First-principles data

At the DFT-LDA level, Y2Mn2Ga (Cmmm) (remark: doubtful: it includes the strain energy of another functional's geometry) shows a heat of formation of -0.15 eV atom⁻¹. At the PET-OMat-S (machine-learned potential) level, tetragonal Cu₄In₂MgTi (P4/mmm) shows a heat of formation of -0.10 eV atom⁻¹. According to r2SCAN+rVV10, PbPtS3Te (P3m1) has a heat of formation of -0.26 eV atom⁻¹. According to r2SCAN meta-GGA, NaLi2AgI4 (I-42m) has a heat of formation of -1.24 eV atom⁻¹.